DFT results

formula & space group & case & theory & remark & result \\
\hline
A15 AuV3 & Pm-3n, no. 223 & La_V center, 1 out of 24 & HSE06 hybrid DFT & - & energy of substitution 2.85 eV \\
ordered Hf0.5Ti0.5GeO4 & Pm, no. 6 & - & HSE06 hybrid DFT & - & calculated largest gap near E_F 3.613 eV; calculated energy of the lowest unoccupied state relative to the highest occupied state 3.613 eV \\
Fe5B2Si & I4/mcm & Al substituting for B, 1 in 8 & OFR2 & - & average DOS within approximately ±0.4 eV of the Fermi level 0.727 states/eV per atom; spin polarisation of the electronic states near the Fermi level -40.96 %; largest single-site spin moment (m_max) 2.330 μB \\
MoSSe & Pmma, no. 51 & - & HSE06+D3 & - & average volume per atom 18.9 A^3/atom \\
Co2AsTe2 & P63/mmc, no. 194 & 2D sheet, number of layers: 3 & vdW-DF3-opt2 & - & average DOS within approximately ±0.2 eV of the Fermi level 0.541 states/eV per atom \\
Hg2CdSTe2 & Imm2, no. 44 & Sb_Hg center (next to 4 Te), 1 out of 10 & HSE06 hybrid DFT & - & calculated largest gap near E_F 0.645 eV; calculated energy of the lowest unoccupied state relative to the highest occupied state 0.000 eV \\
RuCoNi & Pmm2 & (010) surface, 12.5 Å film & MACE-MPA-0 (machine-learned potential) & - & surface energy σ 2.54 J/m² \\
GaRu4Sc5 (101) surface & P4/mmm, no. 123 & thickness t = 9.4 Å & HSE06 hybrid DFT & - & E_vac − E_F 3.60 eV \\
Ir4Co4RhTi3 & P2/m, no. 10 & - & r2SCAN meta-GGA & doubtful: two programs disagree under PBEsol & ⟨d_NN⟩ 2.598 Å; a-axis lattice constant 5.305 Å; lattice parameter c 8.417 Å; Co–neighbour distance averaged over the 12 closest atoms 2.654 Å \\
ScTa5Nb10C8 & P3m1 & middle pair & HISS & doubtful: it includes the strain energy of another functional's geometry & pairwise interaction energy ΔE_int (positive = repulsive) 0.055 eV \\
Ba2Au2Al6Si3 & I4mm & Fe substituting for Al (next to 1 Al and 4 Au), 1 in 12 & r2SCAN meta-GGA & - & energy of substitution 1.63 eV \\
V2Hf3S10 & C2/m, no. 12 & 2D sheet, number of layers: 2 & r2SCAN meta-GGA & - & E_vac − E_F 6.36 eV \\